First-principles data

With transition-state theory on r2SCAN+rVV10, we obtain for the etch step (*Si)GeCl3 + H2O(g) → *SiH + GeCl3(OH)(g) (H2O breaking the last Ge-Si back bond) on hydrogen-terminated silicon (111) with one Si-H bond per top-layer atom (1.15 nm² surface cell) (remark: this method missed its lab check on barriers) a log base 10 of the number of barrier crossings per second per open site from the gas at 25 °C and 1 Torr of -31.9, a log base 10 of the number of barrier crossings per second per open site from the gas at 250 °C and 1 Torr of -17.1, a log base 10 of the number of barrier crossings per second per open site from the gas at 600 °C and 1 Torr of -9.0, a log10 of the forward rate constant (s⁻¹) at 25 °C, starting from the adsorbed reactant of -27.0 and a log10 of the forward rate constant (s⁻¹) at 250 °C, starting from the adsorbed reactant of -10.7.